B2 NiAl (Pm-3m), Ga substituting for Al, 3.12% Ga; LDA; density of states within about 0.4 eV of the Fermi level: 0.451 states/eV per atom
(110)-oriented α-Ta surface, 9.3 Å slab; MS2; work function: 4.87 eV [lab value: work function = 4.8 eV (bcc, single crystal, (110) face, thermionic emission)]
(100)-oriented Hf2N2O surface (C2/m), 11.1 Å slab; r2SCAN; electron affinity: 2.66 eV
(11-20)-oriented ordered Cd0.2Zn0.8S surface (R3m), 3.8 Å slab; PBEsol; electron affinity: 3.42 eV
(001)-oriented rutile O2Ti surface (P4_2/mnm), 5.9 Å slab; PBEsol; surface energy: 1.10 J/m2 [lab value: O2Ti (rutile, P42/mnm): mean surface energy = 2.2 J/m² (calorimetry)]
GeSb2Te4 (R3m), sheet, 1 layer; LDA; calculated band gap: 0.31 eV
ScInN2 (P3m1); PBEsol; lattice constant a: 3.533 Å; lattice constant c: 5.459 Å; density: 5.283 g/cm³; mean distance to the nearest neighbour: 2.108 Å; shortest distance between two atoms: 2.090 Å
(010)-oriented ordered Hf0.5Ti0.5O2 surface (Pc), 14.8 Å slab; PBEsol; electron affinity: 4.37 eV